DFT results

r²SCAN+U gives NiIrO4 (Cmmm) a Ni 3d projected DOS at the Fermi level (states/eV per Ni atom) of 0.059, an Ir 5d projected DOS at the Fermi level (states/eV per Ir atom) of 0.58 and an O 2p projected DOS at the Fermi level (states/eV per O atom) of 0.21.
r2SCAN predicts that LaHfPd6 (P4/mmm) has a La 5d projected DOS at the Fermi level (states/eV per La atom) of 0.23, a La 4f projected DOS at the Fermi level (states/eV per La atom) of 0.033, a Hf 5d projected DOS at the Fermi level (states/eV per Hf atom) of 0.34 and a Pd 4d projected DOS at the Fermi level (states/eV per Pd atom) of 0.036.
r2SCAN gives La6InGe2S14 (P3) a La 5d projected DOS at the Fermi level (states/eV per La atom) of 0.14, a La 4f projected DOS at the Fermi level (states/eV per La atom) of 0.071, an In 5s projected DOS at the Fermi level (states/eV per In atom) of 0.087, an In 5p projected DOS at the Fermi level (states/eV per In atom) of 0.007, a Ge 4s projected DOS at the Fermi level (states/eV per Ge atom) of 0.47 and a Ge 4p projected DOS at the Fermi level (states/eV per Ge atom) of 0.008.
r2SCAN predicts that tetragonal AgCuSc (P4/nmm, tetragonal) has a Sc 3d projected DOS at the Fermi level (states/eV per Sc atom) of 0.52, a Cu 3d projected DOS at the Fermi level (states/eV per Cu atom) of 0.040 and an Ag 4d projected DOS at the Fermi level (states/eV per Ag atom) of 0.020.